First-principles data

We ran GGA-PBEsol on the band of the wag of SiH2 bonded to Cl and Si (one mode per cell) at the reacting site after the step SiH2Cl2(g) → SiH2Cl* + Cl* (at two neighbouring top atoms (bare Si and bare Si)) on otherwise hydrogen-covered silicon (111) face (1.2 nm² supercell) (remark: not checked against measurements; the product may have lower forms; rough, from few k-points) and found that its in-plane infrared intensity I_x + I_y per cell is 18 km/mol.
When the band of the torsion of OH bonded to Hf (one mode per cell) at the reacting site after the step Hf-O-H* + Hf(NMe2)4 → Hf-O-Hf(NMe2)3* + HNMe2 (earlier: HfCl4 binds at O-H and loses Cl as HCl, then H2O replaces the grafted group's Cl with OH, releasing HCl (three times)) on alpha-cristobalite SiO2 (101) surface carrying 4.9 × 10¹⁴ single silanols/cm² (1.6 nm² supercell) is calculated with rev-vdW-DF2 (remark: not checked against measurements; the product may have lower forms; less sure, as it couples to atoms that were held), the infrared intensity per cell for polarization perpendicular to the surface is 8.8 km/mol.